First-principles data

amorphous ZrSiO4, one N2 molecule, at one cell's bottleneck, in a ring of 3 Zr, 4 Si and 7 O atoms, centred 1.59 Å from the nearest atom of the undisturbed glass, closest contact N to O 2.41 Å / PBE0-D3(BJ) on r2SCAN+rVV10 geometries (remark: not checked against measurements; a learned potential made the glass) / permeation activation energy EP (maximum along the most favorable pathway through the glass, measured from the free gas): 2.56 eV / Ea for diffusion (highest transition state on the easiest route through the glass vs. the most stable site): 2.73 eV
Nb2O5 glass, one N2 molecule, at one cell's bottleneck, in a ring of 7 Nb and 7 O atoms, centred 1.93 Å from the nearest atom of the undisturbed glass, closest contact N to O 2.31 Å / r2SCAN on r2SCAN+rVV10 geometries (remark: not checked against measurements; a learned potential made the glass; bonds of the glass change) / permeation activation energy EP (maximum along the most favorable pathway through the glass, measured from the free gas): 2.28 eV / Ea for diffusion (highest transition state on the easiest route through the glass vs. the most stable site): 2.23 eV
GeS2 glass, one Cl2 molecule, at one cell's bottleneck, centred 2.57 Å from the nearest atom of the undisturbed glass, closest contact Cl to S 2.83 Å / rev-vdW-DF2 on r2SCAN+rVV10 geometries (remark: not checked against measurements; a learned potential made the glass; for the intact gas, which may also react with the glass) / permeation activation energy EP (maximum along the most favorable pathway through the glass, measured from the free gas): 0.55 eV / Ea for diffusion (highest transition state on the easiest route through the glass vs. the most stable site): 1.39 eV
TiSi2O6 glass, one CH4 molecule, at one cell's bottleneck, in a ring of 1 Ti, 7 Si and 8 O atoms, centred 1.74 Å from the nearest atom of the undisturbed glass, closest contact H to O 2.19 Å / r2SCAN on r2SCAN+rVV10 geometries (remark: not checked against measurements; a learned potential made the glass) / permeation activation energy EP (maximum along the most favorable pathway through the glass, measured from the free gas): 1.82 eV / Ea for diffusion (highest transition state on the easiest route through the glass vs. the most stable site): 1.94 eV
ZrO2 glass, one triplet O2 molecule, at one cell's bottleneck, in a ring of 4 Zr and 4 O atoms, centred 1.69 Å from the nearest atom of the undisturbed glass, closest contact O to O 2.18 Å / r2SCAN on r2SCAN+rVV10 geometries (remark: not checked against measurements; a learned potential made the glass; bonds of the glass change; the search can miss sites where the gas takes an electron or reacts; for the intact gas, which may also react with the glass; the gas is partly an ion, which semilocal DFT favours; some of the gas's spin passes to the glass; a lower path may be missing) / permeation activation energy EP (maximum along the most favorable pathway through the glass, measured from the free gas): 4.37 eV / Ea for diffusion (highest transition state on the easiest route through the glass vs. the most stable site): 3.24 eV
Al2O3 glass, one triplet O2 molecule, at one cell's bottleneck, centred 1.2 Å from the nearest atom of the undisturbed glass, closest contact O to Al 2.02 Å / PBE0-D3(BJ) on r2SCAN+rVV10 geometries (remark: not checked against measurements; a learned potential made the glass; bonds of the glass change; the search can miss sites where the gas takes an electron or reacts; for the intact gas, which may also react with the glass; what the saddle joins is unconfirmed; the barrier is only a lower bound for its path; the gas is partly an ion, which semilocal DFT favours; some of the gas's spin passes to the glass; a lower path may be missing) / permeation activation energy EP (maximum along the most favorable pathway through the glass, measured from the free gas): 4.94 eV / Ea for diffusion (highest transition state on the easiest route through the glass vs. the most stable site): 3.57 eV
HfAl2O5 glass, one Ne atom, at one cell's bottleneck, in a ring of 3 Al, 1 Hf and 4 O atoms, centred 2.01 Å from the nearest atom of the undisturbed glass, closest contact Ne to O 2.18 Å / PBE0-D3(BJ) on r2SCAN+rVV10 geometries (remark: not checked against measurements; a learned potential made the glass; bonds of the glass change) / permeation activation energy EP (maximum along the most favorable pathway through the glass, measured from the free gas): 2.53 eV / Ea for diffusion (highest transition state on the easiest route through the glass vs. the most stable site): 2.20 eV
amorphous Ta2O5, one triplet O2 molecule / r2SCAN on r2SCAN+rVV10 geometries (remark: not checked against measurements; a learned potential made the glass; the search can miss sites where the gas takes an electron or reacts; in some cells the barrier is only a lower bound for its path, or one of the path's saddles is unconfirmed, so the barrier may be too low, or a lower path may be missing, or the gas only turns or shifts at the saddle, or the top is approximate, as no saddle converged) / energy barrier for permeation from the gas phase to the highest saddle point on the most favourable path through the glass, median across 5 simulation cells: 2.36 eV / energy barrier for diffusion along the easiest path through the glass (highest point minus lowest-energy site, median of 5 supercells): 2.06 eV
Si52N56H16 model of Si-rich a-SiN:H with 13% hydrogen content, one N2 molecule, at one cell's bottleneck, centred 1.81 Å from the nearest atom of the undisturbed glass, closest contact N to N 2.21 Å / PBE0-D3(BJ) on r2SCAN+rVV10 geometries (remark: not checked against measurements; the glass is a bond-switching model; for the intact gas, which may also react with the glass; the gas reacts beyond the saddle; the gas is partly an ion, which semilocal DFT favours) / permeation activation energy EP (maximum along the most favorable pathway through the glass, measured from the free gas): 4.31 eV / Ea for diffusion (highest transition state on the easiest route through the glass vs. the most stable site): 4.49 eV
Al3O3N glass, one Ne atom, at one cell's bottleneck, in a ring of 6 Al, 3 N and 3 O atoms, centred 1.12 Å from the nearest atom of the undisturbed glass, closest contact Ne to Al 2.12 Å / PBE0-D3(BJ) on r2SCAN+rVV10 geometries (remark: not checked against measurements; a learned potential made the glass; bonds of the glass change; the top is approximate, as no saddle converged) / permeation activation energy EP (maximum along the most favorable pathway through the glass, measured from the free gas): 3.62 eV / Ea for diffusion (highest transition state on the easiest route through the glass vs. the most stable site): 2.91 eV
amorphous Si44O66 (SiOₓ, x = 1.5), one N2 molecule, at one cell's bottleneck, in a ring of 6 Si and 6 O atoms, centred 1.96 Å from the nearest atom of the undisturbed glass, closest contact N to O 2.44 Å / r2SCAN on r2SCAN+rVV10 geometries (remark: not checked against measurements; the glass is a bond-switching model) / permeation activation energy EP (maximum along the most favorable pathway through the glass, measured from the free gas): 1.90 eV / Ea for diffusion (highest transition state on the easiest route through the glass vs. the most stable site): 2.00 eV
La2Si2O7 glass, one Ne atom, at one cell's bottleneck, in a ring of 2 La, 3 Si and 5 O atoms, centred 0.88 Å from the nearest atom of the undisturbed glass, closest contact Ne to Si 2.48 Å / r2SCAN+rVV10 (remark: not checked against measurements; a learned potential made the glass; bonds of the glass change) / permeation activation energy EP (maximum along the most favorable pathway through the glass, measured from the free gas): 1.34 eV / Ea for diffusion (highest transition state on the easiest route through the glass vs. the most stable site): 1.46 eV / ZPE-corrected minus uncorrected permeation barrier: 0.03 eV
amorphous GeSe2, one HCl molecule, at one cell's bottleneck, centred 1.99 Å from the nearest atom of the undisturbed glass, closest contact H to Se 2.02 Å / PBE0-D3(BJ) on r2SCAN+rVV10 geometries (remark: not checked against measurements; a learned potential made the glass; a lower path may be missing) / permeation activation energy EP (maximum along the most favorable pathway through the glass, measured from the free gas): 0.50 eV / Ea for diffusion (highest transition state on the easiest route through the glass vs. the most stable site): 0.88 eV
MgSiO3 glass, one H2O molecule, at one cell's bottleneck, centred 1.51 Å from the nearest atom of the undisturbed glass, closest contact H to O 1.69 Å / r2SCAN on r2SCAN+rVV10 geometries (remark: not checked against measurements; a learned potential made the glass; for the intact gas, which may also react with the glass; the gas reacts beyond the saddle; one of the path's saddles is unconfirmed, so the barrier may be too low; a lower path may be missing; the top is approximate, as no saddle converged) / permeation activation energy EP (maximum along the most favorable pathway through the glass, measured from the free gas): 1.77 eV / Ea for diffusion (highest transition state on the easiest route through the glass vs. the most stable site): 3.10 eV
GeO2 glass, one NH3 molecule, at one cell's bottleneck, in a ring of 11 Ge and 11 O atoms, centred 1.67 Å from the nearest atom of the undisturbed glass, closest contact H to O 2.16 Å / r2SCAN on r2SCAN+rVV10 geometries (remark: not checked against measurements; a learned potential made the glass; a lower path may be missing) / permeation activation energy EP (maximum along the most favorable pathway through the glass, measured from the free gas): 0.19 eV / Ea for diffusion (highest transition state on the easiest route through the glass vs. the most stable site): 1.32 eV
SiO2 (amorphous, ordinary density, from bond switching), one NO molecule, at one cell's bottleneck, centred 2.48 Å from the nearest atom of the undisturbed glass, closest contact O to O 2.63 Å / r2SCAN on r2SCAN+rVV10 geometries (remark: not checked against measurements; the glass is a bond-switching model; the search can miss sites where the gas takes an electron or reacts) / permeation activation energy EP (maximum along the most favorable pathway through the glass, measured from the free gas): 0.26 eV / Ea for diffusion (highest transition state on the easiest route through the glass vs. the most stable site): 0.40 eV